| Formula | Space group | System | Method | Specific surface energy [J/m²] |
|---|---|---|---|---|
| zincochromite (Cr₂ZnO₄) | - | (100)-oriented surface | r2SCAN+U | 1.81 |
| (112̄1)-oriented Rh₉Lu₂B₆ surface | P6/mmm | - | r2SCAN meta-GGA | 2.08 |
| (210)-oriented PtBiSe surface | P2₁3 | - | r2SCAN meta-GGA | 0.55 |
| (001)-oriented CuZr₂ surface | C2/m | - | r2SCAN meta-GGA | 1.83 |
| (102)-oriented BiAc₂O₂ surface | I4/mmm | - | r2SCAN meta-GGA | 0.70 |
| HfMoO4 | P21/c | (11-1) surface | r2SCAN+rVV10 | 2.05 |
| (100)-oriented MnCs₂S₂ surface | Ibam | - | r2SCAN meta-GGA | 0.21 |
| MnCo5Ga2 | P4/mmm | (100) surface | r2SCAN meta-GGA | 2.11 |